Computed values

- LaVO4 (I41/a): r2SCAN meta-GGA modulus of elasticity in shear 48 GPa, tensile modulus 129 GPa
- CuY2CsTe2Se2 (P3m1): r2SCAN+rVV10 modulus of elasticity in shear 23 GPa, tensile modulus 59 GPa
- La2AlIrO6 (P21/c): r2SCAN meta-GGA modulus of elasticity in shear 69 GPa, tensile modulus 184 GPa
- MoVO5 (Pnma): r2SCAN meta-GGA modulus of elasticity in shear 39 GPa, tensile modulus 100 GPa
- InScCaTeSe6 (C2): r2SCAN+rVV10 modulus of elasticity in shear 23 GPa, tensile modulus 57 GPa
- AlGaF6 (R-3): r2SCAN meta-GGA modulus of elasticity in shear 59 GPa, tensile modulus 124 GPa
- Sn7Co16Fe7LiP (F-43m): r2SCAN meta-GGA modulus of elasticity in shear 86 GPa, tensile modulus 223 GPa
- Ba3PtV4P8O32 (P1): r2SCAN+U modulus of elasticity in shear 38 GPa, tensile modulus 96 GPa